{"formula": "Ba2SrZrTi2O9", "sg": "P-3m1", "xc": "MACE-MPA-0+D3(BJ) (machine-learned potential)", "remark": "doubtful: the cell and its end members may not have kept one structure", "ΔH_mix relative to Ba3ZrTi2O9 (P-3m1) and Sr3ZrTi2O9 (P-3m1) [meV per atom]": 1.153}